First-principles data

r2SCAN+rVV10 gives tetragonal (P42/nmc) Hf0.5Zr0.5O2 (clamped to the polar phase's (111) plane at +1% biaxial strain, in its own lowest orientation, one quasi-random Hf16Zr16O64 cell) (remark: not checked against measurements) a mean optical permittivity of 4.92.

HSE gives an O vacancy (charge +1; the missing O was bonded to 2 Ga and 1 Zn; nearest metals Ga at 1.8 Å, Ga at 1.9 Å, Zn at 2.6 Å, Ga at 3.5 Å and Ga at 3.8 Å) in amorphous oxide of Ga and Zn in the atomic ratio 1:1 (remark: not checked against measurements; a learned potential made the glass) an energy relative to the mean of the two neighbouring charge states (positive if this form is never stable) of 1.02 eV.

rev-vdW-DF2//r2SCAN+rVV10 gives the reaction OH* + imidazole → N2C3H3* + H2O on amorphous Al2O3 with 7.2 OH per nm² (1.11 nm² cell) (remark: not checked against measurements; one patch of a glass that a learned potential made; other bonds change too; the slab has a lower form) a reaction energy (from the separated reactants to the adsorbed products) of 0.07 eV, a reaction energy (from the separated reactants to the separated products) of 0.97 eV and a desorption energy of the gaseous product of 0.90 eV.

HSE gives a pair made of a N atom occupying an O lattice site and interstitial H in monoclinic Ga2O3 (lowest-energy configuration for each charge state) (remark: the pair may not be bound; not checked against measurements) a lowest principal value of the elastic dipole (positive if it expands the crystal) (charge +2, Fermi level at the valence band top) of -5.0 eV, a middle principal value of the elastic dipole (positive if it expands the crystal) (charge +2, Fermi level at the valence band top) of 9.0 eV and a highest principal value of the elastic dipole (positive if it expands the crystal) (charge +2, Fermi level at the valence band top) of 12.3 eV.

ωB97M-V//ωB97X-D3(BJ) gives the gas-phase dissociation Nb(O)Me⁻ → NbO + CH3⁻ (remark: not checked against measurements; a ground state's spin is unsure) a dissociation energy at 0 K of 3.56 eV.

ωB97M-V//r2SCAN+rVV10 predicts that the etch step PF3(g) → F (on 1 Hf) + PF2 (on 1 O) (PF3 breaking its P-F bond) on bare amorphous HfO2 (1.19 nm² cell) (remark: not checked against measurements; one patch of a glass that a learned potential made) has an adsorption energy before reaction (negative if bound) of -0.87 eV and a reaction energy (from the separated reactants to the product) of -2.18 eV.

ωB97X-D3(BJ) predicts that gaseous [(NbCl5)2]⁺ (doublet, cation of: niobium pentachloride dimer) has a Nb-Nb distance of 3.869 Å and a shortest Nb-Cl distance of 2.212 Å.

r²SCAN predicts that a Zn atom (bonded to 4 O; 3.71 Å from the defect) at an O vacancy (charge 0; the missing O was bonded to 2 Ga and 2 Zn; nearest metals Ga at 1.6 Å, Ga at 1.7 Å, Zn at 2.6 Å, Zn at 2.8 Å and Zn at 3.3 Å) in amorphous Ga-Zn oxide (Ga:Zn = 1:2) (remark: not checked against measurements; a learned potential made the glass; includes a lasting rearrangement of the glass; with the core hole its sign may differ) has an initial-state Zn 1s binding-energy shift (relative to its element's mean in the defect-free film) of -0.44 eV and an initial-state Zn 1s binding-energy shift (relative to the same atom without the defect) of -0.14 eV.

r2SCAN molecular dynamics gives one impact of a neutral 25 eV Ar atom on dimerized Si0.5Ge0.5(100) (2×1) with one Cl adsorbed on every dimer atom (projectile launched perpendicular to the surface, aimed to miss chlorine at height 1.9 Å by 1.58 Å and silicon at depth 2.5 Å by 1.82 Å, 0 K substrate, negative depths lie above the highest host atom) (remark: one trajectory, not a mean) a depth of the projectile (at 33.3 fs) of -2.00 Å, a depth of the projectile (at 41.2 fs) of -1.37 Å, a depth of the projectile (at 85.5 fs) of 1.81 Å, a depth of the projectile (at 190.2 fs) of -0.38 Å, a depth of the projectile (at 271.2 fs) of -2.58 Å and a depth of the projectile (at 352.2 fs) of -5.26 Å.

GGA-PBEsol predicts that Sr4Ti3O10 (Ruddlesden-Popper) ((001) film at +0.5% biaxial strain, space group Cmc21, the ideal Ruddlesden-Popper cell's axes a ≤ b, single domain at 0 K and fixed strain) (remark: the same calculation in r2SCAN+rVV10 missed its lab check; functionals disagree on whether it's polar; the cell is polar, so this may be a frozen ferroelectric's response; its symmetry isn't settled) has a permittivity between fields of ±1 MV/cm (normal to the film) of 37.6, a polarization induced by 1 MV/cm (normal to the film) of 3.24 μC/cm² and an energy density stored at 1 MV/cm (normal to the film) of 1.62 J/cm³.

PBEsol + harmonic transition-state theory on rescaled r2SCAN geometries and vibrations predicts that diffusion of interstitial B in Rh (#225) (in 1 bar B2H6 + 1 bar H2, dilute limit assumed, compound phases excluded) (remark: the same calculation in r2SCAN missed its lab check on diffusivities; beyond the dilute limit, so only a formal value) has a log10 of the permeability in atoms/(m s) (100 °C) of -0.8, a log10 of the permeability in atoms/(m s) (400 °C) of 11.7 and a log10 of the permeability in atoms/(m s) (800 °C) of 17.7.

r²SCAN gives a regular Si-Si bond with added H near the interface of nitrided SiO2 on Si(001) (1.2 Å into the Si from interface 1) (remark: one site in one model; not checked against measurements) a passivation reaction energy (negative if exothermic) exchanging atoms with H2 molecules (Fermi level at mid-gap of Si) of 0.53 eV.

ωB97M-V//ωB97X-D3(BJ) predicts that dissociative electron ionisation of an isolated TeF3 molecule into TeF2⁺, atomic fluorine and 2 outgoing electrons (remark: not checked against measurements) has a thermochemical threshold energy at 0 K of 12.46 eV.

HSE gives a Ru atom occupying a Sn lattice site in rutile SnO2 (lowest-energy configuration for each charge state) (remark: the supercell may bias an open shell's anisotropy; not checked against measurements) a lowest principal value of the elastic dipole (positive if it expands the crystal) (charge 0) of -6.2 eV, a middle principal value of the elastic dipole (positive if it expands the crystal) (charge 0) of -6.0 eV and a highest principal value of the elastic dipole (positive if it expands the crystal) (charge 0) of -5.0 eV.

GGA-PBEsol predicts that ZrO2 (polar orthorhombic, Pca2_1) co-doped with La on 6.25% and Ce on 3.12% of cation sites, with charge-compensating vacancies on 1.56% of the O sublattice (unstressed, one Zr29La2CeO63 special quasi-random structure, single-domain, long axis labelled 1, positive 3 along the polarization relative to the fluorite parent phase) (remark: not checked against measurements) has a piezoelectric constant d33 of -3.0 pm/V, a piezoelectric constant d31 of -0.9 pm/V, a piezoelectric constant d32 of -3.3 pm/V, a piezoelectric constant d15 of -2.7 pm/V, a piezoelectric constant d24 of 10.6 pm/V and a piezoelectric constant d33,f of a clamped film (along c) of -4.41 pm/V.

ωB97M-V without VV10//ωB97X-D3(BJ) gives gaseous AsHI (name: hydridoiodoarsenic) (remark: not checked against measurements) a mean static electronic polarizability of 10.2 Å³.

r²SCAN gives interstitial H near the interface of SiO2 on Si0.5Ge0.5(001) strained to Si (on the a-SiO2 side, 1.8 Å from interface 1, bonds to Si: 1 at charge +1, 1 at charge -1) (remark: one site in one model; the same calculation in HSE06 missed its lab check) an effective correlation energy U (charge 0) of 0.50 eV.

r2SCAN on r2SCAN+rVV10 geometries predicts that a surface Cu atom (bonded to 9 Cu, and to Mo of the adsorbate; 0.2 Å below the adsorbate-free surface's top heavy atom) beside intact adsorbed MoO2Cl2 on pristine copper (111) substrate (coverage = 1.14/nm2) (remark: partly dissociated, with a bond stretched by over 18%; at best metastable, as a reacted form is lower) has a Bader charge of Cu (ground state) of -0.18 e and a Bader charge of Cu (with the core hole, counting its charge) of 0.31 e.

transition-state theory on ωB97M-V//r2SCAN+rVV10 gives tricarbonyl(trimethylenemethane)ruthenium adsorbed on a full inhibitor layer of (dimethylamino)trimethylsilane (bound by SiMe3(NMe2) + H* → SiC3H9* + C2H7N; 3.0 per nm²), less one molecule per cell, on hydroxylated m-ZrO2(-111), bridging OH coverage 4.5 nm⁻² (supercell area 1.33 nm², p_gas = 10 Pa) (remark: not checked against measurements; with estimated vibrations) a log10 of the equilibrium fractional coverage by the intact molecule, ignoring reactions (250 °C) of -5.2.

HSE06 (partly with r2SCAN force constants) + T-matrix and Boltzmann transport predicts that Pd on In's site in bixbyite In2O3 (Ia-3) (S6-symmetric In site, charge +1, no free-carrier scattering, 1e20 defects/cm³) (remark: the same calculation in r2SCAN missed its lab check on dopants that give free carriers; the defect's scattering is probably a little low) has a lattice thermal conductivity at 300 K (with only the defect's force-constant change) of 12.2 W/(m K).

r2SCAN ΔSCF on r2SCAN+rVV10 geometries predicts that a surface N atom (bonded to 2 Si, and to Si of the adsorbate; 0.1 Å below the adsorbate-free surface's top heavy atom) beside the adsorbed product of the step SiMe3(NMe2) → SiMe3* + NMe2* on pristine (0001) facet of β-phase Si3N4 (coverage = 0.67/nm2) (remark: its lab check passed, but had no case like this; the surface is metastable, as it has a lower form; the product may have lower forms) has a core-level N 1s binding energy (from the vacuum level of the adsorbate-free surface, calibrated to one measured line) of 403.06 eV, a core-level N 1s binding-energy shift (relative to the substrate's own line) of 0.42 eV, an initial-state part of the N 1s shift (relative to the substrate's own line) of 0.42 eV and a final-state (screening) part of the N 1s shift (relative to the substrate's own line) of 0.00 eV.

HSE06-D3(BJ)//r2SCAN+rVV10 predicts that the reaction O-H* + SiMe3Cl + pyridine → O-SiMe3* + pyridine·HCl (first ligand exchange) on SiO2(101) surface (α-cristobalite) bearing 4.9 OH/nm² as single silanols (1.63 nm² simulation cell) (remark: r2SCAN+rVV10 missed its lab check on barriers) has an activation barrier (from the adsorbed state) of 1.09 eV, a transition-state energy (relative to the separated reactants) of -0.46 eV, a reverse barrier (from the adsorbed products) of 1.27 eV and an overall barrier (largest rise from any state to a later one, desorption included) of 1.09 eV.

LAK on r2SCAN geometries gives a Zn atom (with a share of the trapped electrons; neighbours O at 1.90 and 1.94 Å; nearest metal Ga at 2.57 Å; 1.44 Å from the defect) at an O vacancy (charge 0; the missing O was bonded to 1 In, 1 Ga and 1 Zn; nearest metals Zn at 1.4 Å, Ga at 1.7 Å, In at 1.9 Å, Zn at 2.8 Å and Zn at 3.4 Å) in a-InGaZnO4 (low density, 5.53 g/cc) (remark: such values missed their lab check; a learned potential made the glass) a quadrupole coupling C_Q of ⁶⁷Zn of 46.9 MHz and a field-gradient asymmetry η of 0.14.

ωB97X-D3(BJ) predicts that the transition state for conversion of SiH(CH3)3 and HCOOH into Si(CH3)3(OCHO) and H2 by homogeneous vapor-phase protonolysis (on the singlet potential energy surface) has a H-H distance (forming bond) of 0.93 Å and a H-H Mayer bond order (forming bond) of 0.52.

r2SCAN-D4//ωB97X-D3(BJ) predicts that the gas-phase dissociative electron attachment e⁻ + BH2(OSiMe3) → BH(OSiMe3) + H⁻ (remark: not checked against measurements) has a thermochemical threshold energy at 0 K of 3.45 eV.

ωB97M-V//ωB97X-D3(BJ) predicts that the product complex of the gas-phase reaction Al(CH3CH(CH3)O)(CH3)2 + B(OH)(OSiH3)2 → Al(OB(OSiH3)2)(CH3)2 + CH3CH(CH3)OH (singlet; second reactant: a molecular model of boron's hydroxyl; surface modeled: silica) (remark: not checked against measurements) has an enthalpy at 298 K relative to the separated reactants of -137.0 kJ/mol.

CCSD(T)//ωB97X-D3(BJ) predicts that the gas-phase dissociation SnCl2I → SnClI + Cl (remark: not checked against measurements) has a bond dissociation energy at 0 K of 1.93 eV.

r2SCAN+rVV10 predicts that the non-polar Pbcn phase of HfO2 with 3.12% of the cations replaced by Lu and 3.12% by Nb (unstressed, disorder represented by a single Hf30LuNbO64 quasirandom cell) (remark: not checked against measurements) has an energy relative to the polar Pca21 phase of 64.1 meV per formula unit.

PBE0-D3(BJ)//ωB97X-D3(BJ) gives the gas-phase DEA reaction CHBr2 + e⁻ → CBr2⁻ + H (remark: not checked against measurements) a thermochemical threshold energy at 0 K of 1.80 eV.

GGA-PBEsol gives random substitution of nitrogen by hydrogen in tantalum nitride TaN (#187) (N-site fraction 12%, overall site fraction 5.9/100) a density of states at the Fermi level of 0.23 states/(eV atom).

RPBE gives vacancy-mediated vanadium diffusion on the Mo sublattice in Mo (#229) (path: the lowest for long-range travel) (remark: a rival form or path lies close; the same calculation in PBEsol missed its lab check) a lowest principal value of the saddle's elastic dipole less the ground state's orientation average (positive if it expands the crystal) of -1.5 eV, a middle principal value of the saddle's elastic dipole less the ground state's orientation average (positive if it expands the crystal) of 3.6 eV and a highest principal value of the saddle's elastic dipole less the ground state's orientation average (positive if it expands the crystal) of 3.6 eV.

HSE06 on r2SCAN geometries predicts that interstitial Sr in amorphous SiO2 (charge: +2, configurational average over supercells) (remark: not checked against measurements; a learned potential made the glass) has a barrier to migrate 10 Å from its lowest site of 1.09 eV.